Q: What does r2SCAN+rVV10 give for the band of the Si-O stretch of O bonded to Hf and Si (mixed with the Hf-O stretch of O bonded to Hf and Si; one mode per cell) at the reacting site before the step Hf-O-H* + SiMe3(NMe2) → Hf-O-SiMe3* + HNMe2 (earlier: HfCl4 binds at O-H and loses Cl as HCl, then H2O replaces the grafted group's Cl with OH, releasing HCl (three times)) on α-cristobalite SiO2(101) surface with 4.9 single silanol groups per nm² (1.6 nm² cell) (remark: not checked against measurements)?
A: The out-of-plane IR intensity per cell is 370 km/mol.

Q: What does r2SCAN+rVV10 give for the band of the Si-H stretch of SiH3 bonded to O (the highest in wavenumber of 3 such; one mode per cell) at the reacting site after the step O-H* + SiH3(NiPr2) → O-SiH3* + HNiPr2 on a-InGaZnO4 terminated by OH at an areal density of 6.9 nm⁻² (1.2 nm² cell) (remark: not checked against measurements; one small patch, and a learned potential made the glass; the product may have lower forms)?
A: The out-of-plane IR intensity per cell is 35 km/mol.

Q: What does r2SCAN+rVV10 give for the band of the C-H stretch of CH3 bonded to Ru and Si (the lower in wavenumber of 2 such; 2 modes per cell) at the reacting site before the step SiMe3* → SiMe2* + Me* (earlier: SiMe3(NMe2) dissociates at its bond to NMe2) on pristine Ru(0001) slab (1.0 nm² cell) (remark: not checked against measurements)?
A: The out-of-plane IR intensity per cell is 0.3 km/mol.

Q: What does GGA-PBEsol give for the band of the Si-N stretch of NH bonded to Hf and Si (mixed with the rock of NH2 bonded to Si; one mode per cell) at the reacting site after the step N-H* + HfCp(NMe2)3 → N-Hf(C5H5)(NMe2)2* + HNMe2 on β-Si3N4(0001) (NH2: 6.0 nm⁻², NH: 6.0 nm⁻²) (1.5 nm² cell) (remark: not checked against measurements; the product may have lower forms; rough, from few k-points)?
A: The infrared band strength per cell, summed over the two in-plane axes is 17 km/mol.

Q: What does GGA-PBEsol give for the band of the umbrella of CH3 bonded to Al and Mo (one mode per cell) at the reacting site after the step AlHMe2 → AlMe2* + H* on pristine Mo(110) slab (1.1 nm² cell) (remark: not checked against measurements; the product may have lower forms)?
A: The out-of-plane IR intensity per cell is 0.0 km/mol.

Q: What does rev-vdW-DF2 give for the band of the bend of OH bonded to three La (mixed with the Hf-O stretch of O bonded to Hf and three La; skeletal bend at La bonded to eight O; the 2nd highest in wavenumber of 3 such; one mode per cell) at the reacting site after the step O-HfCl3* + H2O → O-HfCl2(OH)* + HCl (earlier: HfCl4 binds at O-H and loses Cl as HCl) on La2O3(0001) (hexagonal, hydroxylated, 10.0 OH/nm²) (1.2 nm² cell) (remark: not checked against measurements; one of several forms of this termination; the product may have lower forms; less sure, as it couples to atoms that were held)?
A: The out-of-plane IR intensity per cell is 56 km/mol.

Q: What does rev-vdW-DF2 give for the band of the bend of SiH bonded to two Cl and Si (the higher in wavenumber of 2 such; one mode per cell) at the reacting site after the step SiHCl3(g) → SiHCl2* + Cl* (at the two atoms of one dimer (bare Si and bare Si)) on otherwise Cl-terminated Si(001)-2×1 (2.4 nm² cell) (remark: not checked against measurements; the product may have lower forms)?
A: The out-of-plane IR intensity per cell is 2.4 km/mol.

Task: estimate the r2SCAN+rVV10 result for the band of the bend of OH bonded to Ge (4 modes per cell) on germanium (100)-(2×1) surface with one OH group and one hydrogen atom per dimer and the groups lined up on one side of the row (1.3 nm² cell) (remark: not checked against measurements).
Answer: out-of-plane IR intensity per cell 140 km/mol

Q: What does r2SCAN+rVV10 give for the band of the C-H stretch of CH bonded to two C and Ru (5 modes per cell) at the reacting site after the step RuCp2 → Ru(C5H5)* + C5H5* on pristine Ir(111) slab (1.0 nm² cell) (remark: not checked against measurements; the product may have lower forms)?
A: The out-of-plane IR intensity per cell is 1.9 km/mol.

Q: What does rev-vdW-DF2 give for the band of the antisymmetric C-H stretch of CH3 bonded to Si (6 modes per cell) at the reacting site after the step O-H* + SiMe3(NMe2) → O-SiMe3* + HNMe2 on GaAs(110) with all Ga on-top sites singly occupied by OH and all As on-top sites by H (1.4 nm² cell) (remark: not checked against measurements; the product may have lower forms)?
A: The out-of-plane IR intensity per cell is 29 km/mol.

Q: What does r2SCAN+rVV10 give for the band of the bend of OH bonded to two Hf (mixed with the Hf-O stretch of OH bonded to two Hf; the 4th highest in wavenumber of 4 such; one mode per cell) at the reacting site after the step O-H* + O-Hf(OH)3* → (O)2Hf(OH)2* + H2O (earlier: HfCl4 binds at O-H and loses Cl as HCl, then H2O replaces the grafted group's Cl with OH, releasing HCl (three times)) on hydroxylated (-111) surface of monoclinic HfO2 with 2.3 terminal OH/nm² and 2.3 bridging OH/nm² (1.3 nm² cell) (remark: not checked against measurements; the product may have lower forms; less sure, as it couples to atoms that were held)?
A: The out-of-plane IR intensity per cell is 11 km/mol.